Calculated properties

At the r²SCAN level, the (010) face of Er₃Pt (Pnma) shows a surface energy of 1.11 J/m2.
At the r²SCAN level, the (101̄0) face of MgMn₂Sb₂ (P3̄m1) (remark: may be polar) shows a surface energy of 0.74 J/m2.
At the r2SCAN+rVV10 level, the (0001) face of Th₅CoSb₃ (P6₃/mcm) shows a surface energy of 1.32 J/m2.
According to r²SCAN, the (213) face of Rh₃Cu (I4/mmm) has a surface energy of 2.33 J/m2.